Computed values

When Ti₂Al (#71) is calculated with LDA (remark: doubtful: it includes the strain energy of another functional's geometry), the formation energy is -0.30 eV/atom.